{"compound": "Ba3TeSe2", "space_group": "Immm", "method": "r2SCAN+rVV10 shifted to the HSE06 gap", "computed absorption threshold measured from the band-gap energy [eV]": 0.29, "direct-transition absorption onset at α = 10 × 10⁴ cm⁻¹ [eV]": 3.11, "direct-transition absorption coefficient α(589 nm) [per μm]": 0.00, "limiting efficiency of a 0.5-micrometre-thick solar cell based on the direct absorption spectrum [%]": 6.5}